Calculated properties

When BN in F-43m, #216 is calculated with r2SCAN, the density is 3.50 g/cm³ and the cohesive energy is 6.81 eV/atom. Measurements on it find a density of 3.47 g/cm³ (cubic, 298 K) and a cohesive energy of 6.8 eV per atom (zincblende).
When HgWI<sub>6</sub> in P-1, #2 (NSP calculation) is calculated with r2SCAN+rVV10, the density is 6.01 g/cm³ and the cohesive energy is 2.41 eV/atom.
When TaCO<sub>4</sub> in C2/m, #12 is calculated with r2SCAN+rVV10, the density is 6.64 g/cm³, the energy above competing phases is 140 meV/atom and the cohesive energy is 6.78 eV/atom.
When Sr<sub>7</sub>Sc<sub>6</sub>ZrO<sub>18</sub> in R-3, #148 is calculated with r2SCAN, the density is 4.50 g/cm³, the energy above competing phases is 62 meV/atom and the cohesive energy is 6.37 eV/atom.
We ran r2SCAN on TaSb in Pnma and found that its density is 11.83 g/cm³, its cohesive energy is 5.36 eV/atom and its states at Fermi level is 0.334 per eV per atom.
When Cu<sub>5</sub>Ti<sub>5</sub>Ta<sub>4</sub>NbO<sub>25</sub> in Pnma, #62 is calculated with r2SCAN, the density is 5.07 g/cm³, the energy above competing phases is 41 meV/atom, the cohesive energy is 6.44 eV/atom and the states at Fermi level is 0.00 per eV per atom.
When Y<sub>2</sub>BiSe in P6<sub>3</sub>/mmc, #194 is calculated with r2SCAN, the density is 6.95 g/cm³, the energy above competing phases is 34 meV/atom, the cohesive energy is 4.80 eV/atom and the states at Fermi level is 0.55 per eV per atom.
We ran HSE06+D3 on NdTiTe<sub>3</sub> in Pnma, #62 and found that its density is 7.38 g/cm³.
We ran r2SCAN on W<sub>2</sub>RhZn in Cmme, #67 and found that its density is 15.07 g/cm³, its energy above competing phases is 56 meV/atom, its cohesive energy is 5.90 eV/atom and its states at Fermi level is 0.31 per eV per atom.
We ran r2SCAN on Ag<sub>2</sub>Mg<sub>2</sub>SiO<sub>5</sub> in I4/mcm, #140 and found that its density is 5.29 g/cm³, its energy above competing phases is 323 meV/atom and its cohesive energy is 4.68 eV/atom.
When GaGe2As in I-42d is calculated with r2SCAN+rVV10, the density is 5.25 g/cm³, the energy above competing phases is 171 meV/atom and the cohesive energy is 3.60 eV/atom.
We ran r2SCAN on Al<sub>3</sub>Si in P2<sub>1</sub>/m, #11 and found that its density is 2.53 g/cm³, its energy above competing phases is 123 meV/atom, its cohesive energy is 3.74 eV/atom and its states at Fermi level is 0.32 per eV per atom.
When Li<sub>2</sub>Mn<sub>2</sub>Te<sub>3</sub> in P-3m1, #164 is calculated with r2SCAN+rVV10, the density is 4.45 g/cm³, the energy above competing phases is 74 meV/atom and the cohesive energy is 3.28 eV/atom.
We ran r2SCAN on AlGe4N5 in Cmc21 and found that its density is 4.95 g/cm³ and its cohesive energy is 4.61 eV/atom.
When FeZrF<sub>7</sub> in C2/m, #12 is calculated with r2SCAN+U+rVV10, the density is 4.13 g/cm³ and the energy above competing phases is 24 meV/atom.
We ran r2SCAN+rVV10 on ErYSeO<sub>6</sub> in P312, #149 and found that its density is 6.30 g/cm³ and its energy above competing phases is 184 meV/atom.